Computed values

| compound | space group | system | functional | result |
|---|---|---|---|---|
| BaNiO8Ru2 | C2/m, monoclinic | 99Ru Mössbauer effect | r2SCAN | Ru Mössbauer isomer shift with respect to ruthenium metal 0.41 mm/s; ruthenium nuclear quadrupole coupling e²Qq 0.33 mm/s; EFG tensor eigenvalue Vzz for Ru 4.26 ×10²¹ V/m²; EFG asymmetry parameter η at the Ru site 0.22 |
| La4Co3RuO12 | P-1 | 99Ru Mössbauer spectrum | r2SCAN | Ru Mössbauer isomer shift with respect to ruthenium metal -0.02 mm/s; ruthenium nuclear quadrupole coupling e²Qq 0.06 mm/s; EFG tensor eigenvalue Vzz for Ru 0.77 ×10²¹ V/m²; EFG asymmetry parameter η at the Ru site 0.36 |
| CaCu3Mn2O12Ru2 | C2/m, monoclinic | 99Ru Mössbauer effect | r2SCAN | Ru Mössbauer isomer shift with respect to ruthenium metal -0.12 mm/s; ruthenium nuclear quadrupole coupling e²Qq -0.28 mm/s; EFG tensor eigenvalue Vzz for Ru -3.58 ×10²¹ V/m²; EFG asymmetry parameter η at the Ru site 0.86 |
| La2Ni3Ru | R-3m, rhombohedral | 99Ru Mössbauer effect | r2SCAN | Ru Mössbauer isomer shift with respect to ruthenium metal -0.01 mm/s; ruthenium nuclear quadrupole coupling e²Qq -0.79 mm/s; EFG tensor eigenvalue Vzz for Ru -10.1 ×10²¹ V/m²; EFG asymmetry parameter η at the Ru site 0.00 |
| IrO4Ru | I4_1md, tetragonal | 99Ru Mössbauer effect | r2SCAN | Ru Mössbauer isomer shift with respect to ruthenium metal -0.27 mm/s; ruthenium nuclear quadrupole coupling e²Qq 0.92 mm/s; EFG tensor eigenvalue Vzz for Ru 11.9 ×10²¹ V/m²; EFG asymmetry parameter η at the Ru site 0.54 |
| As4La2Pt3Ru | P-4m2, tetragonal | 99Ru Mössbauer effect | r2SCAN | Ru Mössbauer isomer shift with respect to ruthenium metal -0.72 mm/s; ruthenium nuclear quadrupole coupling e²Qq -0.46 mm/s; EFG tensor eigenvalue Vzz for Ru -5.92 ×10²¹ V/m²; EFG asymmetry parameter η at the Ru site 0.00 |
| NbFeNiRu | Pmmm | 99Ru Mössbauer spectrum | r2SCAN | Ru Mössbauer isomer shift with respect to ruthenium metal 0.03 mm/s; ruthenium nuclear quadrupole coupling e²Qq -0.47 mm/s; EFG tensor eigenvalue Vzz for Ru -6.11 ×10²¹ V/m²; EFG asymmetry parameter η at the Ru site 0.17 |
| AsRuTa | Pnma, orthorhombic | 99Ru Mössbauer effect | r2SCAN | Ru Mössbauer isomer shift with respect to ruthenium metal -0.51 mm/s; ruthenium nuclear quadrupole coupling e²Qq 0.05 mm/s; EFG tensor eigenvalue Vzz for Ru 0.67 ×10²¹ V/m²; EFG asymmetry parameter η at the Ru site 0.96 |
| RuTc | P-6m2, hexagonal | 99Ru Mössbauer effect | r2SCAN | Ru Mössbauer isomer shift with respect to ruthenium metal 0.06 mm/s; ruthenium nuclear quadrupole coupling e²Qq -0.18 mm/s; EFG tensor eigenvalue Vzz for Ru -2.36 ×10²¹ V/m²; EFG asymmetry parameter η at the Ru site 0.00 |
| Ag6RuF12 | R-3 | 99Ru Mössbauer spectrum | r2SCAN | Ru Mössbauer isomer shift with respect to ruthenium metal -0.23 mm/s; ruthenium nuclear quadrupole coupling e²Qq 0.45 mm/s; EFG tensor eigenvalue Vzz for Ru 5.83 ×10²¹ V/m²; EFG asymmetry parameter η at the Ru site 0.00 |
| Ni8Ru | I4/mmm, tetragonal | 99Ru Mössbauer effect | r2SCAN | Ru Mössbauer isomer shift with respect to ruthenium metal -0.02 mm/s; ruthenium nuclear quadrupole coupling e²Qq -0.05 mm/s; EFG tensor eigenvalue Vzz for Ru -0.65 ×10²¹ V/m²; EFG asymmetry parameter η at the Ru site 0.00 |
| Ag2La7Ru2 | Cmmm, orthorhombic | 99Ru Mössbauer effect | r2SCAN | Ru Mössbauer isomer shift with respect to ruthenium metal 0.34 mm/s; ruthenium nuclear quadrupole coupling e²Qq -0.62 mm/s; EFG tensor eigenvalue Vzz for Ru -8.05 ×10²¹ V/m²; EFG asymmetry parameter η at the Ru site 0.42 |
| Ir6Mn2Ru | P-1, triclinic | 99Ru Mössbauer effect | r2SCAN | Ru Mössbauer isomer shift with respect to ruthenium metal -0.17 mm/s; ruthenium nuclear quadrupole coupling e²Qq -0.28 mm/s; EFG tensor eigenvalue Vzz for Ru -3.58 ×10²¹ V/m²; EFG asymmetry parameter η at the Ru site 0.32 |
| ErGeRu | Pnma, orthorhombic | 99Ru Mössbauer effect | r2SCAN | Ru Mössbauer isomer shift with respect to ruthenium metal -0.35 mm/s; ruthenium nuclear quadrupole coupling e²Qq 0.45 mm/s; EFG tensor eigenvalue Vzz for Ru 5.87 ×10²¹ V/m²; EFG asymmetry parameter η at the Ru site 0.22 |
| Ir3RuSi4Zr2 | P-4m2, tetragonal | 99Ru Mössbauer effect | r2SCAN | Ru Mössbauer isomer shift with respect to ruthenium metal -0.30 mm/s; ruthenium nuclear quadrupole coupling e²Qq 0.49 mm/s; EFG tensor eigenvalue Vzz for Ru 6.34 ×10²¹ V/m²; EFG asymmetry parameter η at the Ru site 0.00 |
| Cl6Cs2KRu | Fm-3m, cubic | 99Ru Mössbauer effect | r2SCAN+rVV10 | Ru Mössbauer isomer shift with respect to ruthenium metal -0.65 mm/s; ruthenium nuclear quadrupole coupling e²Qq 1.42 mm/s; EFG tensor eigenvalue Vzz for Ru 18.4 ×10²¹ V/m² |
| Ga2LaRhRu | I-4m2, tetragonal | 99Ru Mössbauer effect | r2SCAN | Ru Mössbauer isomer shift with respect to ruthenium metal -0.38 mm/s; ruthenium nuclear quadrupole coupling e²Qq 0.56 mm/s; EFG tensor eigenvalue Vzz for Ru 7.28 ×10²¹ V/m²; EFG asymmetry parameter η at the Ru site 0.00 |
| Cl6LiRu | C2/m, monoclinic | 99Ru Mössbauer effect | r2SCAN+rVV10 | Ru Mössbauer isomer shift with respect to ruthenium metal -0.17 mm/s; ruthenium nuclear quadrupole coupling e²Qq -0.21 mm/s; EFG tensor eigenvalue Vzz for Ru -2.68 ×10²¹ V/m²; EFG asymmetry parameter η at the Ru site 0.41 |
| EuO4Ru | Pbcn, orthorhombic | 99Ru Mössbauer effect | r2SCAN | Ru Mössbauer isomer shift with respect to ruthenium metal 0.09 mm/s; ruthenium nuclear quadrupole coupling e²Qq 0.05 mm/s; EFG tensor eigenvalue Vzz for Ru 0.65 ×10²¹ V/m²; EFG asymmetry parameter η at the Ru site 0.19 |
| Ca7N6Ru | Pbcn, orthorhombic | 99Ru Mössbauer effect | r2SCAN | Ru Mössbauer isomer shift with respect to ruthenium metal 0.09 mm/s; ruthenium nuclear quadrupole coupling e²Qq -0.33 mm/s; EFG tensor eigenvalue Vzz for Ru -4.25 ×10²¹ V/m²; EFG asymmetry parameter η at the Ru site 0.74 |
| Ga4Ni3RuY2 | P-4m2, tetragonal | 99Ru Mössbauer effect | r2SCAN | Ru Mössbauer isomer shift with respect to ruthenium metal -0.28 mm/s; ruthenium nuclear quadrupole coupling e²Qq 0.50 mm/s; EFG tensor eigenvalue Vzz for Ru 6.49 ×10²¹ V/m²; EFG asymmetry parameter η at the Ru site 0.00 |
| AuIr2La6Ru | R3, rhombohedral | 99Ru Mössbauer effect | r2SCAN | Ru Mössbauer isomer shift with respect to ruthenium metal 0.30 mm/s; ruthenium nuclear quadrupole coupling e²Qq -0.25 mm/s; EFG tensor eigenvalue Vzz for Ru -3.24 ×10²¹ V/m²; EFG asymmetry parameter η at the Ru site 0.00 |
| MnO8RuSr4 | P4/mmm, tetragonal | 99Ru Mössbauer effect | r2SCAN | Ru Mössbauer isomer shift with respect to ruthenium metal -0.19 mm/s; ruthenium nuclear quadrupole coupling e²Qq 0.58 mm/s; EFG tensor eigenvalue Vzz for Ru 7.52 ×10²¹ V/m²; EFG asymmetry parameter η at the Ru site 0.80 |
| NbRhRuSn | I-4m2, tetragonal | 99Ru Mössbauer effect | r2SCAN | Ru Mössbauer isomer shift with respect to ruthenium metal -0.42 mm/s; ruthenium nuclear quadrupole coupling e²Qq -0.23 mm/s; EFG tensor eigenvalue Vzz for Ru -2.99 ×10²¹ V/m²; EFG asymmetry parameter η at the Ru site 0.00 |